Task: estimate the PBEsol+D3 result for trigonal Cu$_{2}$GaAlO$_{4}$ in #164 ((0001) plane strained biaxially by +3%).
Answer: softest optical mode frequency at q = 0 (negative if unstable) 51.11 cm⁻¹

Task: estimate the DFT (LDA) result for trigonal SnTiMoSe$_{6}$ in #156 (remark: doubtful: it includes the strain energy of another functional's geometry).
Answer: formation energy from the elements -0.57 eV per atom

Task: estimate the rVV10 result for monoclinic WCr$_{3}$O$_{12}$ in #6 ((001)-plane biaxial strain: +3%, cell clamped out of plane).
Answer: strain energy 7.455 meV/atom and half-trace of the in-plane stress tensor (compression negative) 2.963 GPa

Task: estimate the DFT (LDA) result for rhombohedral Mn$_{2}$Co$_{4}$GeSb in #166 ((0001) plane strained biaxially by -1%).
Answer: average volume per atom 11.6 Å^3/atom